Task: estimate the r2SCAN+rVV10 result for an O atom (in Cl3H3HfO4Ta; bonded to H and Ta) of the adsorbed product of the step Ta-O-H* + HfCl4 → Ta-O-HfCl3* + HCl (earlier: TaCl5 binds at O-H and loses Cl as HCl, then H2O replaces the grafted group's Cl with OH, releasing HCl (four times)) on α-cristobalite SiO2(101) slab with single (Q3) silanols at a coverage of 4.9 nm⁻² (adsorption density 0.61 nm⁻²) (remark: the product may have lower forms).
Answer: r(O-H) 0.96 Å, r(O-Ta) 1.86 Å and vertical position with respect to the top non-H surface atom prior to adsorption 2.5 Å

Q: What does r2SCAN+rVV10 give for a surface O atom (bonded to H and 2 Al; donating an H bond to O; 2.5 Å below the adsorbate-free surface's top heavy atom) beside reacted SiCl2 (turned into Cl2HOSi (with OH from the slab, on Al)) on a-Al2O3 functionalized with OH at 7.2 groups/nm² (adsorption density 0.90 nm⁻²) (remark: one small patch, and a learned potential made the glass; the surface is metastable, as it has a lower form; other products may be lower)?
A: The r(O-H) is 1.02 Å, the smallest bond length d(O–Al) is 1.79 Å, the longest O–Al bond is 1.80 Å and the H···O distance of the donated hydrogen bond is 1.59 Å.